ordered GeSe0.25S0.75 [P-1], Br incorporated on the Se sublattice (Br_Se), an ordered alloy by DD-RSH-CAM => Br–Ge nearest-neighbour bond length for charge +1 2.65 Å, Br displacement from the ideal lattice site, charge state +1 0.06 Å, Br–Ge nearest-neighbour bond length for charge 0 2.65 Å, Br displacement from the ideal lattice site, charge state 0 0.05 Å